Calculated properties

Ti3Ni16Ru4P6 (space group I4mm) | r²SCAN, from the Fermi surface | direction-averaged plasma frequency: 1.38 eV
LaScGe (space group I4/mmm, no. 139) | r²SCAN+rVV10, from the Fermi surface | direction-averaged plasma frequency: 2.10 eV
Y3Sc3RuTe2 (space group P-62m, no. 189) | PBE, from the Fermi surface | direction-averaged plasma frequency: 1.67 eV
CaNiSi2 (space group Cmcm, no. 63) | r²SCAN+rVV10, from the Fermi surface | direction-averaged plasma frequency: 4.95 eV
LaRh3B2 (space group P6/mmm, no. 191) | r²SCAN, from the Fermi surface | direction-averaged plasma frequency: 5.08 eV
Ho2Sb3Te (space group P4mm, no. 99) | r²SCAN+rVV10, from the Fermi surface | direction-averaged plasma frequency: 4.20 eV
NaOs3O9 (space group P-3m1, no. 164) | PBEsol, from the Fermi surface | direction-averaged plasma frequency: 5.60 eV
KPt2Cu2Sb2 (space group R-3m, no. 166) | r²SCAN, from the Fermi surface | direction-averaged plasma frequency: 4.46 eV
TaNiP2 (space group Pnma) | r²SCAN, from the Fermi surface | direction-averaged plasma frequency: 3.02 eV
LaBr (space group P63/mmc, no. 194) | r²SCAN+rVV10, from the Fermi surface | direction-averaged plasma frequency: 3.41 eV
Ba5CdSb2 (space group I4/mcm, no. 140) | r²SCAN+rVV10, from the Fermi surface | direction-averaged plasma frequency: 1.37 eV
Ti3Rh5 (space group Pbam, no. 55) | r²SCAN, from the Fermi surface | direction-averaged plasma frequency: 3.06 eV